Simulation summary

Calculations on ReZn15Sn16Sb16P16 (P1) with r2SCAN+rVV10 yield a formation enthalpy of -0.11 eV atom⁻¹.
With r2SCAN meta-GGA, we obtain for the Ti-Fe compound TiFe5 (Cmmm, #65) an equilibrium crystal shape (ECS) elongation of 1.01, a flatness of the minimum-surface-energy crystal shape of 1.001, a largest {hkl} Wulff area fraction of 27 %, a weighted surface energy of the Wulff shape of 2.41 J m⁻², an E_f of a 5 nm nanoparticle of 0.149 eV atom⁻¹ and a Wulff shape sphericity Ψ of 0.97.